DFT results

Compound	Case	Theory	Remark	200 °C forward rate constant, log10(k/s⁻¹)	300 °C forward rate constant, log10(k/s⁻¹)	400 °C forward rate constant, log10(k/s⁻¹)
Ni(iPr-amd)2* → Ni(CH3CH(CH2)NC(CH3)NCH(CH3)CH3)(iPr-amd)* + H* on Al/Ni-terminated NiAl(110) precovered with 3.0 C2H5 per nm²	1.64 nm² cell, iPr-amd: N,N'-diisopropylacetamidinate	harmonic transition-state theory on rev-vdW-DF2	this method missed its lab check on clean surfaces' barriers; the surface itself rearranges; may be too fast, as any rise to the separated fragments isn't counted	-2.0	0.6	2.4